Simulation summary

monoclinic GeWO4 (C2/m) | r²SCAN | V/N 10 Å3/atom
rhombohedral BiSnIn (R3m) | r2SCAN+rVV10 | V/N 29 Å3/atom